Simulation summary

Task: estimate the harmonic transition-state theory on RPBE//rev-vdW-DF2 result for the reaction Ir(MeCp)(cod)* + O* → Ir(cod)* + cyclo[C(CH3)(O)CHCHCHCH]* on Ir(111) precovered with 5.0 O per nm² (1.61 nm² cell, cod: 1,5-cyclooctadiene) (remark: the barrier may be too high, as the path starts above the reactants' lowest state; the path may rise further; only an estimate, as no saddle converged; may be too fast, as any rise to the separated fragments isn't counted).
Answer: log10 of the forward rate constant in site⁻¹ s⁻¹ at 200 °C and unit coverages -16.4, log10 of the forward rate constant in site⁻¹ s⁻¹ at 300 °C and unit coverages -11.2 and log10 of the forward rate constant in site⁻¹ s⁻¹ at 400 °C and unit coverages -7.6

Q: What does PBEsol give for the band of the bend of OH bonded to Si (mixed with the Si-O stretch of OH bonded to Si; motion of the slab's own bonds; 2 modes per cell) at the reacting site before the step O-H* + SiMe3(OMe) → O-SiMe2(OMe)* + CH4 on α-cristobalite SiO2(101) with 4.9 single silanols per nm² (1.6 nm² cell) (remark: not checked against measurements; rough, from few k-points)?
A: The infrared band strength per cell, summed over the two in-plane axes is 190 km/mol.